First-principles data

| formula | case | theory | product-state length of the new F-Zn bond [Å] | product-state length of the new C-O bond [Å] |
|---|---|---|---|---|
| clean wurtzite ZnO(101̄0) surface | ligand transfer O* + CF4 → O-CF3* + F*, which hands F to a top Zn atom (originally bonded to 3 O), periodic surface cell, 1.34 nm² in area | r2SCAN+rVV10 | 1.90 | 1.32 |